DFT results

Formula & Symmetry & Theory & Result \\
\hline
LuNbC2 & R-3m & DFT-r2SCAN & shear elastic modulus 171 GPa; modulus of elasticity 408 GPa \\
Ga$_2$GeN$_4$Zn & I-42m & HSE06+D3 & total magnetic moment per atom 0.00 μB per atom \\